Task: estimate the AM05 result for Ni2Pd [P-6m2].
Answer: net magnetic moment μ 0.56 μB per atom

Q: What does LAK give for zinc-blende cadmium monoxide (-0.75% (001) biaxial strain)?
A: The E_strain is 0.423 meV atom⁻¹ and the average in-plane stress (σxx + σyy)/2 (tensile > 0) is -0.484 GPa.

Task: estimate the DFT (PBEsol) result for AsGa2P [P3m1] (+3% (0001) biaxial strain).
Answer: strain perpendicular to the (0001) plane -1.042 %

Q: What does PET-MAD-S 1.6 (machine-learned potential) give for PbSe2Sn [R-3m] (-1.2% (10-10) biaxial strain)?
A: The mean atomic volume is 28.2 A^3/atom.

Q: What does DFT (PBE) give for KSrNb2O6 [P4/mmm]?
A: The D(E) averaged from about 0.2 eV below to about 0.2 eV above EF is 0.184 states/eV per atom.

Q: What does SevenNet-0 (machine-learned potential) give for Sr2RuNbO6 [P4/mmm]?
A: The elastic tensor component C44 is 48.42 GPa.

Task: estimate the r2SCAN meta-GGA result for S3Sn4Te5 [Pm] (at the lattice parameters of W4S3Te5).
Answer: D(E) averaged from about 0.4 eV below to about 0.4 eV above EF 0.355 states/eV per atom

Task: estimate the rev-vdW-DF2 result for Ge2NbSb [P3m1].
Answer: mean atomic volume 24.6 A^3/atom

Q: What does PET-OMat-S (machine-learned potential) give for Pt5B [I4/mmm]?
A: The softest optical mode frequency at q = 0 (negative if unstable) is 20.26 cm⁻¹.

Q: What does DFT (PBEsol) give for GaLuO3 [R3c]?
A: The softest optical mode frequency at q = 0 (negative if unstable) is 123.0 cm⁻¹, the mean electronic dielectric constant ε∞ is 4.494, the orientationally averaged refractive index in the long-wavelength limit is 2.120 and the Δn (ne − no) is -0.046.

Q: What does GW (G₀W₀@PBE) give for GaLi3PbTe4 [P-43m]?
A: The calculated min. direct gap is 1.093 eV.

Q: What does PET-OMat-S (machine-learned potential) give for delafossite AgLuO2 (+1.5% strain along [11-20], no Poisson relaxation)?
A: The softest optical mode frequency at q = 0 (negative if unstable) is 74.84 cm⁻¹.